Calculated properties

Calculations on a Hg_{Ga} center (site 1 of 2) in Ag2Ga3Al6 intermetallic in No. 166 (on 1 of 12 sublattice sites) with SG4 yield a density of states within about 0.4 eV of the Fermi energy of 0.355 states/eV per atom. With MS-B86bl, we obtain for a V_{Al}[0] center in Zr6FeAl2 intermetallic in No. 189 (supercell size: 27 atoms) a density of states within about 0.4 eV of the Fermi energy of 1.121 states/eV per atom. Calculations on a neutral Au vacancy (8-fold site) in Au6Cu in P4/mmm (28-atom cell) with r2SCAN+SOC yield a density of states within about 0.4 eV of the Fermi energy of 0.279 states/eV per atom. Calculations on the (11-20) surface of HfPo in P63/mmc (5.6 Å film) with DFT (r2SCAN) yield a density of states within about 0.4 eV of the Fermi energy of 0.640 states/eV per atom. Calculations on a V_{Zr}[0] center (site 2 of 2) in zirconium tantalum carbide Zr2TaC2 in No. 15 (supercell size: 30 atoms) with DFT (r2SCAN) yield a density of states within about 0.4 eV of the Fermi energy of 0.406 states/eV per atom. Calculations on a neutral Si vacancy in Ru5Si3 in P63/mcm (32-atom cell) with DFT (PBEsol) yield a density of states within about 0.4 eV of the Fermi energy of 0.730 states/eV per atom. With r2SCAN+rVV10, we obtain for a V_{Fe}[0] center in ZrFeCo4 intermetallic in No. 216 (supercell size: 24 atoms) a density of states within about 0.4 eV of the Fermi energy of 0.939 states/eV per atom, a spin polarization around the Fermi energy of -60.45 %, a net magnetic moment of the simulation cell (spin only) of 31.3 Bohr magnetons and a maximum site-projected spin moment of 3.131 Bohr magnetons. Calculations on AsBiLa2O2TiZn in No. 24 with hybrid DFT (HSE06) yield a density of states within about 0.4 eV of the Fermi energy of 0.376 states/eV per atom. With r2SCAN+SOC, we obtain for La2IrPd3Ga4 intermetallic in No. 115 a density of states within about 0.4 eV of the Fermi energy of 0.603 states/eV per atom. Calculations on a Sc_{Ta} center in cubic tantalum carbide (on 1 of 27 sublattice sites) with hybrid DFT (HSE06) yield a density of states within about 0.4 eV of the Fermi energy of 0.233 states/eV per atom. Calculations on Ag3Sn2Sb2 in P-1 with DFT (PBEsol) yield a density of states within about 0.4 eV of the Fermi energy of 0.412 states/eV per atom. With N12, we obtain for Fe3Co2Ni5 intermetallic in No. 156 a density of states within about 0.4 eV of the Fermi energy of 1.367 states/eV per atom, a spin polarization around the Fermi energy of -36.61 % and a maximum site-projected spin moment of 2.349 Bohr magnetons.